Simulation summary

DFT-PBEsol gives La2Ce2TiN5 (Immm) an energy of formation of -1.5 eV/atom.

DFT (r2SCAN) gives ThTaN3 (R3m) an energy of formation of -1.6 eV/atom.

r2SCAN+rVV10 predicts that (CO2)(TeF6) (P-1) has an energy of formation of -2.0 eV/atom.

DFT (r2SCAN) predicts that Sc11Ge10 (I4/mmm) has an energy of formation of -0.9 eV/atom.

r2SCAN+rVV10 predicts that HgIn2SnSe2S4 (I41/amd) has an energy of formation of -0.5 eV/atom.

hybrid DFT (HSE06) predicts that Li3Ga2N3 (P6_3mc) has an energy of formation of -0.5 eV/atom.

rev-vdW-DF2 predicts that PtBr2F2 (C2/c) has an energy of formation of -0.8 eV/atom.

DFT (r2SCAN) gives Y15ThN16 (Im-3m) an energy of formation of -2.0 eV/atom.

DFT (r2SCAN) predicts that Mg2HfTi2CN4 (R-3m) has an energy of formation of -1.5 eV/atom.

r2SCAN+rVV10 predicts that Rb7Hg4TlTe4 (P-43m) has an energy of formation of -0.8 eV/atom.

DFT (r2SCAN) predicts that Ba3MgSi2O8 (Fd-3) has an energy of formation of -3.0 eV/atom.

DFT (r2SCAN) gives Mo3OsPt2 (P21/m) an energy of formation of -0.3 eV/atom.

r2SCAN+rVV10 predicts that Rb2PbBr4 (Pbam) has an energy of formation of -1.6 eV/atom.

r2SCAN+rVV10 gives CsCu2ZnGe (P4/nmm) an energy of formation of 0.0 eV/atom.

DFT (r2SCAN) gives CsSc3Ta2W2O16 (P2/c) an energy of formation of -3.1 eV/atom.

DFT (r2SCAN) predicts that ZrTiNi6 (P6_3/mmc) has an energy of formation of -0.4 eV/atom.

DFT (r2SCAN) predicts that Ni3Ge2Si (P2_1/c) has an energy of formation of -0.3 eV/atom.

DFT (r2SCAN) gives Ba8Bi3AsSe2 (P2_1/m) an energy of formation of -1.5 eV/atom.

DFT (r2SCAN) gives Sr4UON4 (I4/m) an energy of formation of -1.6 eV/atom.

DFT (r2SCAN) predicts that Sr(NO3)2 (Pa-3) has an energy of formation of -1.2 eV/atom. Experiment gives it a formation enthalpy of -975.9 kJ/mol (298 K).

r2SCAN+rVV10 predicts that Sr2FeHfO6 (C2/m) has an energy of formation of -3.0 eV/atom.

DFT (r2SCAN) predicts that Mg5Zn4O9 (P-3m1) has an energy of formation of -2.3 eV/atom.

DFT (r2SCAN) predicts that Ca3V2O8 (R-3c) has an energy of formation of -3.1 eV/atom. In the lab, Ca3V2O8 (R3c) shows a formation enthalpy of -3782.5 kJ/mol, or -3.0156 eV/atom (298 K).

r2SCAN+rVV10 gives ThZrBi (P4/nmm) an energy of formation of -0.5 eV/atom.